DFT results

1. ZrSiO4 [I41/amd], P on O's site, with the pure elements as reservoirs: rev-vdW-DF2 with HSE06 band edges (remark: not checked against measurements) energy of defect formation with the Fermi level at the gap centre 8.49 eV, most stable charge state with the Fermi level at midgap 1 e
2. galena (PbS) [Fm-3m], Cu on Pb's site, with the pure elements as reservoirs: HSE06 hybrid DFT (remark: not checked against measurements) energy of defect formation with the Fermi level at the gap centre 0.74 eV, most stable charge state with the Fermi level at midgap -1 e, formation energy in the -1 charge state with the Fermi level at the valence band maximum 1.14 eV
3. rhombohedral Bi₂Se₃, Fᵢ, Δμi = 0 for all elements, relative to the elemental phases: rev-vdW-DF2 with HSE06 band edges (remark: a lower state may be missing; not checked against measurements) energy of defect formation with the Fermi level at the gap centre -1.83 eV, most stable charge state with the Fermi level at midgap -1 e
4. cubic Ga₃AlP₄ [P4̄3m, cubic], Ni_{Al}, ordered alloy, chemical potentials referenced to the elemental phases: r²SCAN with HSE06 band edges (remark: not checked against measurements) energy of defect formation with the Fermi level at the gap centre 1.96 eV, most stable charge state with the Fermi level at midgap -1 e
5. cubic GaAl₃P₄ [P4̄3m, cubic], Ni_{Al}, ordered alloy, chemical potentials referenced to the elemental phases: HSE06 hybrid DFT (remark: a hybrid suits this metal reservoir poorly; not checked against measurements) energy of defect formation with the Fermi level at the gap centre 1.84 eV, most stable charge state with the Fermi level at midgap -1 e, formation energy in the 0 charge state with the Fermi level at the valence band maximum 2.40 eV, formation energy in the -1 charge state with the Fermi level at the valence band maximum 3.00 eV, formation energy in the -2 charge state with the Fermi level at the valence band maximum 5.12 eV
6. zinc-blende GaSb [F-43m], Li on Ga's site, with the pure elements as reservoirs: HSE06 hybrid DFT (remark: an unsure finite-size correction; not checked against measurements) energy of defect formation with the Fermi level at the gap centre 0.44 eV, most stable charge state with the Fermi level at midgap -2 e, formation energy in the -1 charge state with the Fermi level at the valence band maximum 1.04 eV, formation energy in the -2 charge state with the Fermi level at the valence band maximum 1.32 eV
7. Mg3CdTe4 [P-43m], O on Te's site, an ordered alloy, with the pure elements as reservoirs: rev-vdW-DF2 with HSE06 band edges (remark: not checked against measurements) energy of defect formation with the Fermi level at the gap centre -2.14 eV, most stable charge state with the Fermi level at midgap 0.00 e
8. α-As₂Te₃, Mnᵢ, Δμi = 0 for all elements, relative to the elemental phases: r²SCAN+rVV10 with HSE06 band edges (remark: a lower state may be missing; not checked against measurements) energy of defect formation with the Fermi level at the gap centre -0.33 eV, most stable charge state with the Fermi level at midgap 2 e
9. monoclinic BiSbTe₃ [P2/m, monoclinic], C_{Bi}, ordered alloy, chemical potentials referenced to the elemental phases: r²SCAN+rVV10 with HSE06 band edges (remark: an unsure finite-size correction; not checked against measurements) energy of defect formation with the Fermi level at the gap centre 4.65 eV, most stable charge state with the Fermi level at midgap 0.00 e
10. orthorhombic Si₂CN₄ [Aea2, orthorhombic], Fe_{Si}, Δμi = 0 for all elements, relative to the elemental phases: HSE06 hybrid DFT (remark: a hybrid suits this metal reservoir poorly; not checked against measurements) energy of defect formation with the Fermi level at the gap centre 2.99 eV, most stable charge state with the Fermi level at midgap -1 e, formation energy in the +1 charge state with the Fermi level at the valence band maximum 4.93 eV, formation energy in the 0 charge state with the Fermi level at the valence band maximum 5.00 eV, formation energy in the -1 charge state with the Fermi level at the valence band maximum 5.88 eV, formation energy in the -2 charge state with the Fermi level at the valence band maximum 9.71 eV
11. luzonite-type Ga₃AlAs₄, Mnᵢ, ordered alloy, chemical potentials referenced to the elemental phases: r²SCAN with HSE06 band edges (remark: a lower state may be missing; not checked against measurements) energy of defect formation with the Fermi level at the gap centre 1.67 eV, most stable charge state with the Fermi level at midgap 2 e
12. cubic MgZn₇Se₈ [F4̄3m, cubic], Te_{Se}, ordered alloy, 16e Wyckoff site, 4-fold Zn coordination, average bond length 2.47 Å, chemical potentials of the pure elements: r²SCAN with HSE06 band edges (remark: not checked against measurements) energy of defect formation with the Fermi level at the gap centre 0.68 eV, most stable charge state with the Fermi level at midgap 0.00 e
13. tetragonal InAlP₂ [P4̄m2, tetragonal], Tiᵢ, Δμi = 0 for all elements, relative to the elemental phases: HSE06 hybrid DFT (remark: a lower state may be missing; a hybrid suits this metal reservoir poorly; not checked against measurements) energy of defect formation with the Fermi level at the gap centre 1.29 eV, most stable charge state with the Fermi level at midgap 1 e, formation energy in the +3 charge state with the Fermi level at the valence band maximum -1.32 eV, formation energy in the +2 charge state with the Fermi level at the valence band maximum -0.73 eV, formation energy in the +1 charge state with the Fermi level at the valence band maximum 0.16 eV, formation energy in the 0 charge state with the Fermi level at the valence band maximum 2.38 eV
14. triclinic Ge₄Se₃S [P1̄, triclinic], Pᵢ, ordered alloy, chemical potentials referenced to the elemental phases: HSE06 hybrid DFT (remark: a lower state may be missing; not checked against measurements) energy of defect formation with the Fermi level at the gap centre 1.11 eV, most stable charge state with the Fermi level at midgap -1 e, formation energy in the +3 charge state with the Fermi level at the valence band maximum 1.13 eV, formation energy in the +1 charge state with the Fermi level at the valence band maximum 1.46 eV, formation energy in the -1 charge state with the Fermi level at the valence band maximum 1.84 eV
15. tetragonal MgZnSe₂ [P4̄m2, tetragonal], Mn_{Mg}, ordered alloy, chemical potentials referenced to the elemental phases: rev-vdW-DF2 with HSE06 band edges (remark: not checked against measurements) energy of defect formation with the Fermi level at the gap centre 1.65 eV, most stable charge state with the Fermi level at midgap 0.00 e
16. zinc-blende ZnS [F4̄3m, cubic], Re_{Zn}, Δμi = 0 for all elements, relative to the elemental phases: rev-vdW-DF2 with HSE06 band edges (remark: not checked against measurements) energy of defect formation with the Fermi level at the gap centre 4.23 eV, most stable charge state with the Fermi level at midgap 1 e
17. ordered inverse spinel Zn₂SnO₄ [P4₁22, tetragonal], Auᵢ, Δμi = 0 for all elements, relative to the elemental phases: rev-vdW-DF2 with HSE06 band edges (remark: a lower state may be missing; not checked against measurements) energy of defect formation with the Fermi level at the gap centre 3.27 eV, most stable charge state with the Fermi level at midgap 1 e
18. CuAu-ordered GaAlAs2 [P-4m2], K on Ga's site, an ordered alloy, with the pure elements as reservoirs: rev-vdW-DF2 with HSE06 band edges (remark: not converged with the cell's size; not checked against measurements) energy of defect formation with the Fermi level at the gap centre 2.84 eV, most stable charge state with the Fermi level at midgap -1 e
19. rutile GeO₂, Moᵢ, Δμi = 0 for all elements, relative to the elemental phases: r²SCAN with HSE06 band edges (remark: a lower state may be missing; an unsure finite-size correction; not checked against measurements) energy of defect formation with the Fermi level at the gap centre 3.42 eV, most stable charge state with the Fermi level at midgap 3 e
20. ZnMgO2 [Pmc21], boron-on-zinc substitution, ordered structure, atoms exchanged with the bulk elements: HSE06 hybrid DFT (remark: not checked against measurements) energy of defect formation with the Fermi level at the gap centre -1.76 eV, most stable charge state with the Fermi level at midgap 1 e, formation energy in the +1 charge state with the Fermi level at the valence band maximum -3.69 eV
21. cubic Dy₂O₃ [Ia3̄, cubic], Pdᵢ, Δμi = 0 for all elements, relative to the elemental phases: rev-vdW-DF2 with HSE06 band edges (remark: a lower state may be missing; the guest's 4f shell is frozen; not checked against measurements) energy of defect formation with the Fermi level at the gap centre 3.40 eV, most stable charge state with the Fermi level at midgap 0.00 e
22. Y₃Al₅O₁₂ garnet, Ir_{Y}, Δμi = 0 for all elements, relative to the elemental phases: r²SCAN with HSE06 band edges (remark: not checked against measurements) energy of defect formation with the Fermi level at the gap centre 11.13 eV, most stable charge state with the Fermi level at midgap 0.00 e
23. Pb2ZrTiO6 [R3m], Ir on Pb's site, on the 3a site with 9 O neighbours at a mean 2.77 Å, in the growth that favours it most, with chemical potentials relative to the elements of 0 eV for Ir and -0.98 eV for Pb: r²SCAN with HSE06 band edges (remark: a lower state may be missing; not checked against measurements) energy of defect formation with the Fermi level at the gap centre 2.51 eV
24. orthorhombic GeSe, substitutional vanadium impurity at the Ge site, Δμi = 0 for all elements, relative to the elemental phases: HSE06 hybrid DFT (remark: a hybrid suits this metal reservoir poorly; not checked against measurements) energy of defect formation with the Fermi level at the gap centre -1.49 eV, most stable charge state with the Fermi level at midgap 0.00 e, formation energy in the 0 charge state with the Fermi level at the valence band maximum -1.49 eV